Computed values

According to the study of a defect (r²SCAN, against HSE06's band edges), interstitial Cu in K2NiF4-type Ca2SiO4 (I4/mmm) has a defect formation energy at mid-gap under the most favorable growth conditions of 4.81 eV and a mid-gap formation enthalpy ΔHf of the Cu interstitial (Δμ_Cu = 0 relative to the element) of 4.81 eV.

According to r²SCAN+rVV10, Cd2AuGaTe2S2 (#8) has an average volume per atom of 29 A^3/atom.